Calculated properties

Q: What does RPBE//r2SCAN+rVV10 give for the reaction Mg* + 2 F* + NH3(g) → Mg vacancy + MgF(NH2)(g) + HF(g) at a top Mg atom (originally bonded to 5 F) on MgF2(110) (1.58 nm² cell) (remark: r2SCAN+rVV10 missed its lab check on which materials etch)?
A: The overall reaction energy per atom removed is 5.67 eV.

Task: estimate the ωB97M-V//r2SCAN+rVV10 result for the reaction Hf* + 4 F* + 4 H2(g) → Hf vacancy + HfH4(g) + 4 HF(g) at a top Hf atom (originally bonded to 6 F) on amorphous HfF₄ (a-HfF₄) (1.39 nm² supercell) (remark: r2SCAN+rVV10 missed its lab check on which materials etch; one site of one small amorphous model).
Answer: overall reaction energy per atom removed 12.07 eV